Computed values

Compound  Space group  Case  Method  Remark  Specific surface energy [J/m^2]
monoclinic W₂Mo₈Cr intermetallic  C2/m, monoclinic  (100)-oriented surface, 22.9 Å film  DFT-HSE06  doubtful: it includes the strain energy of another functional's geometry  3.9